formula & symmetry & system & functional & remark & result \\
\hline
gas-phase reaction CoHCl2⁻ → CoHCl + Cl⁻ & - & - & ωB97M-V//ωB97X-D3(BJ) & not checked against measurements & energy change on dissociation at 0 K 2.46 eV \\
Pd2B & Pnnm & - & r²SCAN + spin-orbit coupling & not checked against measurements & a-axis Drude plasma energy squared 34.9 eV²; squared Drude plasma frequency (ħω_p)² along b 48.3 eV²; c-axis Drude plasma energy squared 16.9 eV² \\
O interstitial in low-density amorphous InGaZnO4 (4.75 g/cm³) & - & at a site where it rests at charge 0 as a peroxide ion, with O bonded to Ga at 1.90 Å, In at 2.28 Å, and O bonded to Zn at 2.15 Å, In at 2.25 Å, In at 2.26 Å, Fermi level at the conduction band minimum, against ½O2 & HSE06 & a learned potential made the glass; not checked against measurements, and a related check on crystals missed; a single hole may be bound too weakly; one site in one model & E_f (q = -1) 0.16 eV \\
one Sn adatom on pristine θ-TaN(0001) with Ta termination & - & - & rev-vdW-DF2 & the same calculation in r2SCAN+rVV10 missed its lab check on barriers & lowest-barrier direction's hop activation energy 0.180 eV \\
amorphous SiO2 with one OH group to six Si (modelled as Si36O75H6) & - & reaction Si-O + H2O → Si-OH + H-O of one molecule with one Si-O bond, at one 1.64 Å bond picked for a low transition state, with the attacked Si bonded to 4 O, and the leaving O to 2 Si at an angle of 120° to the bond & r²SCAN on r²SCAN+rVV10 geometries & the same calculation in r2SCAN+rVV10 missed its lab check on reaction energies; the glass is a bond-switching model & overall reaction energy from the free gas molecule and guest-free glass to the product (negative if downhill) -0.32 eV \\
W at the Se position paired with a vacancy of Se across the layer in a free-standing 2H-WSe2 monolayer & - & - & r²SCAN+rVV10 + spin-orbit coupling & such values missed their lab check & (+2/+1) double donor level above the valence band -0.82 eV; (+2/+1) double donor level below the conduction band 2.24 eV; vacuum-aligned ε(+2/+1) -5.91 eV; (+1/0) donor level above the valence band -0.02 eV; donor ionization energy (+1/0) 1.43 eV; vacuum-aligned ε(+1/0) -5.11 eV \\
Hf0.5Zr0.5O2 (polar orthorhombic, Pca2_1) co-doped with Al on 6.25% and Y on 6.25% of cation sites, with charge-compensating vacancies on 3.12% of the O sublattice & - & zero stress, single Hf14Zr14Al2Y2O62 SQS, homogeneous polarization switching via the tetragonal phase & HSE06 on r²SCAN+rVV10 geometries & not checked against measurements; the tetragonal structure is distorted; the reversed state isn't stable & barrier toward the tetragonal phase 6.5 meV per formula unit \\
amorphous indium gallium zinc oxide with an atomic ratio of In:Ga:Zn = 4:2:3 & - & In atom (bonded to 6 O; 3.57 Å from the defect) at an O vacancy holding one H (charge +1; as H on metal; the missing O was bonded to 3 In and 1 Zn; nearest metals In at 2.1 Å, In at 2.3 Å, Zn at 2.4 Å, In at 2.7 Å and Zn at 3.1 Å) & r2SCAN & such values missed their lab check, which had only other elements; a learned potential made the glass & quadrupole coupling constant C_Q of ¹¹⁵In 226 MHz; ηQ 0.62 \\
the reaction chain-C6* → CCCC* + C2* on Si-terminated tetragonal WSi2(112) & - & chain-C6: a chain of bare carbon atoms & r²SCAN+rVV10//rev-vdW-DF2 & the same calculation in rev-vdW-DF2 missed its lab check & activation barrier relative to the adsorbed reactant 2.48 eV \\
gas-phase abstraction Ru(C2H5)Cp(CO)2 + H → Ru(C2H4)Cp(CO)2 + H2 & - & - & PW6B95-D3(BJ)//ωB97X-D3(BJ) & the same calculation in ωB97M-V missed its lab check on transition metals' reaction enthalpies & molar reaction enthalpy ΔrH at T = 298 K -59.2 kJ/mol \\
gas-phase ion-pair formation e⁻ + C2F5CH=CH2 → CH2CHCF2⁺ + CF3⁻ + e⁻ & - & parent molecule: 3,3,4,4,4-pentafluoro-1-butene & r²SCAN-D4//ωB97X-D3(BJ) & not checked against measurements & thermochemical onset at 0 K 9.42 eV \\
AlMe2Cl adsorbed on Si0.5Ge0.5(100)-(2×1), with one Cl on each dimer atom & - & coverage 0.82 per nm², intact & r²SCAN+rVV10 & one random arrangement of the alloy; at best metastable, as a reacted form is lower in r2SCAN+rVV10 & surface preparation energy (distortion to the adsorption geometry) 0.39 eV; distortion energy of the adsorbate, E_dist,ads 0.18 eV; interaction energy of the deformed adsorbate and surface -1.08 eV; E_ads,nl (nonlocal dispersion part of the adsorption energy) -0.37 eV \\
polar orthorhombic (Pca21) Hf0.5Zr0.5O2 with Sc on 6.25% of the cation sites and compensating vacancies on 1.56% of the O sites & - & (111) film at -3% biaxial strain, one quasi-random Hf15Zr15Sc2O63 cell, uniform polarization reversal with the polar and spacer layers swapping roles & r²SCAN+rVV10 & not checked against measurements & polarization switching barrier 42.7 meV per formula unit; energy offset of the reversed-polarization state from the starting state, without dopant migration 19.7 meV per formula unit; spontaneous polarisation along c, taken as half the switched charge 56.0 μC/cm²; Ps (⊥ film plane) 33.7 μC/cm² \\
the gas-phase dissociative electron attachment e⁻ + IrClBr2 → IrBr2 + Cl⁻ & - & - & CCSD(T)//ωB97X-D3(BJ) & not checked against measurements & thermochemical onset at 0 K -1.03 eV \\
monoclinic Ga2O3 & - & Ga vacancy, 4-coordinate Ga site, mean Ga–O bond length 1.84 Å, spin-only moments 2 μB (charge -1) and 1 μB (charge -2), charge -1 in a higher-lying local minimum & r2SCAN & one charge is never the lowest (negative U); the host also self-traps holes; such energies were too low in their lab check & vertical photoionisation energy for hole release from charge state -1 1.73 eV \\
the (010) surface of polar orthorhombic (Pca21) Hf0.5Zr0.5O2 & - & polar axis c, with water at a chemical potential of -1.0 eV from a free molecule's energy at 0 K, lowest termination found & r²SCAN+rVV10 & not checked against measurements & water coverage 7.5 H2O per nm² \\